Simulation summary

We ran LDA on Nb₃VAu₂ (#1) (remark: doubtful: it includes the strain energy of another functional's geometry) and found that its ΔE relative to the Amm2 configuration is 8.871 meV per atom.
When hexagonal TaSi₂ is calculated with SCAN, the N(E) within ~0.2 eV of E_F is 0.338 states/eV per atom.
We ran PET-OMat-S (machine-learned potential) on VAl₄ (#87) and found that its arithmetic mean of the Voigt and Reuss shear moduli is 47.65 GPa, its E_Hill is 122.9 GPa, its single-crystal elastic constant C11 is 136.0 GPa, its single-crystal elastic constant C12 is 72.11 GPa, its single-crystal elastic constant C13 is 79.74 GPa and its single-crystal elastic constant C33 is 142.6 GPa.
When LaCe₂Fe₃Ge₉ (#42) (+0.5% (001) biaxial strain) is calculated with PET-OMat-S (machine-learned potential), the volume per atom is 18.7 Å³/atom.